Task: estimate the DFT-r2SCAN result for Ru2TeO6 (space group P42/mnm).
Answer: atomic volume 11.2 A^3/atom

Task: estimate the PBEsol+DMFT at 600 K with a fixed double counting, paramagnetic result for Co4Ni (space group I4/m, No. 87) (double counting: fixed, bands: pbesol, kelvin: 600).
Answer: Eg (DMFT, paramagnetic) 0.0 eV, m*/m_band (DMFT) 2.24, γ_DMFT per f.u. 72.1 mJ/(mol K²), largest PM-state long-lived site magnetic moment along one axis calculated with DMFT 0.82 Bohr magnetons and max. local √⟨m_z²⟩ (DMFT) 1.63 Bohr magnetons

Task: estimate the r²SCAN+rVV10 result for MgZrSnO4 (space group P21/c).
Answer: enthalpy of formation -2.81 eV atom⁻¹

Q: What does r²SCAN+U give for Mg2MnVO4 (space group Pmma, No. 51)?
A: The net spin moment is 0.00 μ_B/atom.